First-principles data

crystal	space group	experiment	theory	result
orthorhombic VRh	Cmmm, no. 65	-	r2SCAN	real part of the relative permittivity at 633 nm 7.2; Im(ε) at 633 nm 40
C4H13Cl2N5O2	C2/c	-	r2SCAN+rVV10 shifted to the HSE06 gap	principal refractive index at 589 nm (20° from a) 1.53; real part of the refractive index for E ∥ b at 589 nm 1.75; refractive index (589 nm, 40° from c) 1.88
hexagonal SrScGa4	P6/mmm, no. 191	-	r2SCAN	Vzz(Sr) -0.46 ×10²¹ V/m²; asymmetry parameter η of the Sr EFG tensor 0.00; Sr quadrupolar coupling magnitude 3.39 MHz; highest Sr NQR frequency 0.565 MHz; Vzz(Sc) 0.49 ×10²¹ V/m²; asymmetry parameter η of the Sc EFG tensor 0.00
orthorhombic CuHgPtO4	Imma, no. 74	-	r2SCAN	total magnetic moment per atom 0.00 μ_B/atom
Pu2AsS	R-3m	-	r2SCAN	mean ε2 over 800–2500 nm (interband only, no Drude term) 20
orthorhombic Pt2ZrIn	Pmmn, no. 59	-	r2SCAN	interband contribution to ε2 at 3 eV 14; interband contribution to ε2 at 5 eV 12
hexagonal Ca3EuPt2Si6	P6/mmm, no. 191	-	r2SCAN	formation energy from the elements -0.88 eV per atom
trigonal Cs2Sc2Sb2O7	P-3m1, no. 164	-	r2SCAN	electron eff. mass (ab plane) 0.89 mₑ; electron mass parallel to the c-axis 0.98 mₑ
monoclinic PdHBr4	C2/c, no. 15	-	r2SCAN+rVV10	total magnetic moment per atom 0.17 μ_B/atom
tetragonal ZrNi2Ge2	I4/mmm, no. 139	-	HSE06	theoretical VBM–CBM gap 0.00 eV
monoclinic Ce2Mo2C3	C2/m, no. 12	-	r2SCAN	mean ε2 over 800–2500 nm (interband only, no Drude term) 36
hexagonal Ca3Ga2Al3	P6_3/mmc, no. 194	-	r2SCAN	bulk elastic modulus 53 GPa
Sc2Pt3In2	C2/m	-	r2SCAN	resistivity × MFP, worst axis 42.5 ×10⁻¹⁶ Ω m²
Ra2YbB6O12	R-3	-	r2SCAN	volume-normalized absorption cross section of a small nanosphere in water (400–700 nm) 2.4 μm²/μm³; volume-normalized absorption cross section of a small nanosphere in water (700–1350 nm) 2.4 μm²/μm³
triclinic C3H16Cd2N2O14S3	P-1, no. 2	-	r2SCAN+rVV10	CB effective mass mn* within the layers 0.64 mₑ; electron density-of-states effective mass 0.82 mₑ; CB effective density of states at 300 K 1.9e+19 per cm³; E_CB2 − E_CB1 1.04 eV; hole effective mass 12 mₑ; intralayer hole effective mass 8.6 mₑ
monoclinic EuAsO3	P2_1/m, no. 11	-	r2SCAN	formation energy from the elements -2.29 eV per atom
triclinic C3H10CuO8	P-1, no. 2	-	r2SCAN+rVV10	electron mass 2° off the a-axis 49 mₑ
monoclinic CaY4S7	Cm, no. 8	-	r2SCAN	closest Y–S contact distance 2.65 Å; closest Ca–S contact distance 2.75 Å
monoclinic Sr2Ir2In3	C2/m, no. 12	-	r2SCAN	Vzz(Sr) -7.98 ×10²¹ V/m²; asymmetry parameter η of the Sr EFG tensor 0.31; Sr quadrupolar coupling magnitude 58.9 MHz; highest Sr NQR frequency 9.74 MHz
Rb3Ac3PaSe8	R-3m	-	r2SCAN+rVV10	abs(m_spin) on Pa (SOC) 0.89 Bohr magnetons; total spin moment M_spin with spin–orbit coupling (SOC) 0.93 μB per formula unit
monoclinic In3Se4	C2/m, no. 12	In3Se4 (phase not stated): optical gap 0.55 eV (approximate, self-doped n-type)	r2SCAN+rVV10	theoretical VBM–CBM gap 0.00 eV
Ca3Ga4Ge2	P-62m	-	r2SCAN	bare conduction-electron plasma energy Ep 4.17 eV; unscreened plasma energy (minimum over polarisation directions) 3.75 eV; energy of the lowest-lying plasmon 13.28 eV; αs (opaque sample) 39 %; T_lum (film thickness 10 nm) 14 %; energy width ΔE of the hyperbolic window 0.00 eV
rhombohedral BaMgAu4In2	R-3m, no. 166	-	r2SCAN	formation energy from the elements -0.54 eV per atom
tetragonal CaZrSb	P4/nmm, no. 129	-	r2SCAN+rVV10	energy width ΔE of the hyperbolic window 0.26 eV; mean ε2 over 800–2500 nm (interband only, no Drude term) 11